DFT results

r²SCAN gives CrPd6Cu5 (Cmmm) a plasma energy of 2.95 eV, a Fermi velocity vF (rms) of 3.27 ×10⁵ m/s, a ρ0λ product of 22.7 ×10⁻¹⁶ Ω m², a lowest plasma frequency ωp of 2.85 eV, a largest intraband plasma frequency of 3.12 eV and a ρλ product along the best axis of 20.6 ×10⁻¹⁶ Ω m².

r²SCAN predicts that Nb2Ir2GaBi (I-42d) has an E(VB) − E(VB−1) of 0.00 eV.

r²SCAN gives Cs2ZnSiO4 (Cmc2_1, orthorhombic) an E(VB) − E(VB−1) of 0.01 eV.

r²SCAN+U shifted to the HSE06 gap gives AlCrF5 (Immm) a n∞ of 1.42, an ion-clamped dielectric constant of 2.02, a refractive index at a wavelength of 589 nm of 1.43, a Δn(λ → ∞) of 0.011, a 589 nm birefringence of 0.011 and an Abbe number Vd of 88.